Calculated properties

diffusion of the pair of substitutional Cl and a vacancy on Al sites along the Σ5 (310)[001] symmetric tilt grain boundary in L12 Al3Sc was studied in GGA-PBEsol (remark: not checked against measurements), where its E$_{segr}$ vs the same defect in bulk Al$_{3}$Sc (<0 = bound) equals -2.31 eV.